Au$_3$Cu$_5$ (space group Cmmm, orthorhombic) was studied in r²SCAN, where its DOS within ~0.4 eV of E$_F$ equals 0.276 states/eV per atom.
PbSi5C4Ge2 (space group P3m1) was studied in r²SCAN, where its DOS within ~0.4 eV of E$_F$ equals 0.139 states/eV per atom.
MgY$_3$Si$_2$ (space group P4/mmm, tetragonal) was studied in HSE06, where its DOS within ~0.4 eV of E$_F$ equals 0.638 states/eV per atom and its highest Gamma-point phonon wavenumber of the calculated cell equals 237.4 cm^-1.
Within TPSS, RuNi$_3$Si$_8$ (space group Pm$\bar{3}$m, cubic) (biaxial ε$_∥$ = +1.6%, (001) plane) is found to have a DOS within ~0.4 eV of E$_F$ of 0.242 states/eV per atom.
Within HSE06, Lu$_3$Pd$_6$Ag$_2$Au (space group C2/m, monoclinic) is found to have a DOS within ~0.4 eV of E$_F$ of 0.257 states/eV per atom and a ΔH$_{mix}$ relative to LuPd$_2$Ag (P4/mmm) and LuPd$_2$Au (P4/mmm) of -1.201 meV/atom.
Within LDA (VWN), famatinite Cu$_3$SbS$_4$ (space group I$\bar{4}$2m, tetragonal) is found to have a DOS within ~0.4 eV of E$_F$ of 0.297 states/eV per atom.
HfTaPdSb$_3$ (space group I2$_1$2$_1$2$_1$, orthorhombic) was studied in GGA-PBEsol, where its DOS within ~0.4 eV of E$_F$ equals 0.578 states/eV per atom and its highest Gamma-point phonon wavenumber of the calculated cell equals 206.5 cm^-1.
Within LDA, Sr2MgAlIn2 (space group P1) is found to have a DOS within ~0.4 eV of E$_F$ of 0.440 states/eV per atom.
TiPO$_4$ (space group Cmcm, orthorhombic) was studied in r²SCAN (remark: doubtful), where its DOS within ~0.4 eV of E$_F$ equals 0.220 states/eV per atom.
LaScPt$_2$Zn (space group F222, orthorhombic) was studied in PBEsol+SOC, where its DOS within ~0.4 eV of E$_F$ equals 0.668 states/eV per atom.
Within WC, V$_3$W$_2$ (space group Fmmm, orthorhombic) is found to have a DOS within ~0.4 eV of E$_F$ of 1.061 states/eV per atom.
Within LDA, LaInSiGe (space group P3m1, trigonal) is found to have a DOS within ~0.4 eV of E$_F$ of 0.378 states/eV per atom and a ΔH$_{mix}$ relative to LaInSi$_2$ (P$\bar{3}$m1) and LaInGe$_2$ (P$\bar{3}$m1) of 6.952 meV/atom.
W$_2$TiMoSe$_8$ (space group Pmm2, orthorhombic) (sheared by +0.75% between the [010] and [100] axes) was studied in r2SCAN+rVV10, where its DOS within ~0.4 eV of E$_F$ equals 0.293 states/eV per atom, its total energy per atom referenced to zero strain equals 0.048 meV/atom and its shear stress equals 0.099 GPa.
Within r²SCAN, Nb$_2$Au (space group P$\bar{1}$, triclinic) is found to have a DOS within ~0.4 eV of E$_F$ of 0.853 states/eV per atom and a highest Gamma-point phonon wavenumber of the calculated cell of 222.3 cm^-1.
Within GGA-PBEsol, Fe$_6$CoNi$_2$Pd$_3$ (space group C2/m, monoclinic) is found to have a DOS within ~0.4 eV of E$_F$ of 0.845 states/eV per atom, a spin polarisation near the Fermi level of -44.79 %, a Hill-averaged shear modulus G$_H$ of 92.77 GPa, a VRH Young's modulus of 242.2 GPa, a highest Gamma-point phonon wavenumber of the calculated cell of 307.8 cm^-1 and a largest atomic spin magnetic moment of 2.742 Bohr magnetons.
Within optB88-vdW, PbO$_2$ (space group Pnma, orthorhombic) is found to have a DOS within ~0.4 eV of E$_F$ of 0.560 states/eV per atom.
Within vdW-DF2, V$_3$Ta$_2$MoC$_6$ (space group P4mm, tetragonal) is found to have a DOS within ~0.4 eV of E$_F$ of 0.513 states/eV per atom.
Co5Si (space group P2/m) was studied in r²SCAN, where its DOS within ~0.4 eV of E$_F$ equals 0.735 states/eV per atom, its spin polarisation near the Fermi level equals -54.49 %, its highest Gamma-point phonon wavenumber of the calculated cell equals 338.9 cm^-1 and its largest atomic spin magnetic moment equals 1.753 Bohr magnetons.
Y$_6$CrIn$_2$N$_3$ (space group C2/m, monoclinic) was studied in AM05, where its DOS within ~0.4 eV of E$_F$ equals 0.611 states/eV per atom, its spin polarisation near the Fermi level equals 8.46 % and its largest atomic spin magnetic moment equals 3.768 Bohr magnetons.
Ni$_2$Ta$_4$S$_7$O$_5$ (space group Amm2, orthorhombic) was studied in GGA-PBEsol, where its DOS within ~0.4 eV of E$_F$ equals 0.331 states/eV per atom, its highest Gamma-point phonon wavenumber of the calculated cell equals 848.9 cm^-1 and its largest atomic spin magnetic moment equals 0.499 Bohr magnetons.
CdO (space group P3221) (on the lattice of HgO) was studied in r2SCAN+rVV10, where its DOS within ~0.4 eV of E$_F$ equals 0.160 states/eV per atom.
Sr$_3$CaRh$_4$Sn$_4$ (space group I4mm, tetragonal) was studied in MS0, where its DOS within ~0.4 eV of E$_F$ equals 0.665 states/eV per atom.
Within HSE06, Ta$_3$MoRu$_4$Au$_4$ (space group Imm2, orthorhombic) is found to have a DOS within ~0.4 eV of E$_F$ of 0.415 states/eV per atom.
Within r²SCAN, Au$_3$Li (space group Fmmm, orthorhombic) is found to have a DOS within ~0.4 eV of E$_F$ of 0.229 states/eV per atom and a highest Gamma-point phonon wavenumber of the calculated cell of 289.9 cm^-1.
Within GGA-PBEsol, Ga$_4$As$_3$N (space group P$\bar{4}$3m, cubic) is found to have a DOS within ~0.4 eV of E$_F$ of 0.188 states/eV per atom and a ΔH$_{mix}$ relative to GaAs (F$\bar{4}$3m) and GaN (F$\bar{4}$3m) of 201.1 meV/atom.
Ta$_3$P$_5$ (space group Cmcm, orthorhombic) (biaxial ε$_∥$ = +3%, (010) plane) was studied in r2SCAN+SOC, where its DOS within ~0.4 eV of E$_F$ equals 0.463 states/eV per atom.
NiRhCo8 (space group P4/m) was studied in LDA, where its DOS within ~0.4 eV of E$_F$ equals 1.373 states/eV per atom, its spin polarisation near the Fermi level equals -41.11 % and its largest atomic spin magnetic moment equals 1.662 Bohr magnetons.
Within PBEsol+SOC, MnFe2Co3Si6 (space group C2/m) is found to have a DOS within ~0.4 eV of E$_F$ of 0.565 states/eV per atom, a largest atomic spin magnetic moment of 0.384 Bohr magnetons and a maximum absolute m$_{orb}$ over all atomic sites of 0.006 Bohr magnetons.
Ta$_2$ZrN$_3$ (space group Ima2, orthorhombic) (cell parameters taken from Ta$_2$NbN$_3$) was studied in HSE12s, where its DOS within ~0.4 eV of E$_F$ equals 0.193 states/eV per atom.
Within GGA-PBEsol, Co$_3$IrNi (space group Cm, monoclinic) is found to have a DOS within ~0.4 eV of E$_F$ of 1.411 states/eV per atom, a spin polarisation near the Fermi level of -16.58 %, a Hill-averaged shear modulus G$_H$ of 120.5 GPa, a VRH Young's modulus of 308.6 GPa, a highest Gamma-point phonon wavenumber of the calculated cell of 254.2 cm^-1 and a largest atomic spin magnetic moment of 1.521 Bohr magnetons.
Within TM, HfTaPd$_{10}$ (space group C2/m, monoclinic) is found to have a DOS within ~0.4 eV of E$_F$ of 0.524 states/eV per atom.
Co4AlIn2Ge (space group Pmmm) was studied in GGA-PBEsol, where its DOS within ~0.4 eV of E$_F$ equals 0.632 states/eV per atom, its spin polarisation near the Fermi level equals 5.51 % and its largest atomic spin magnetic moment equals 0.626 Bohr magnetons.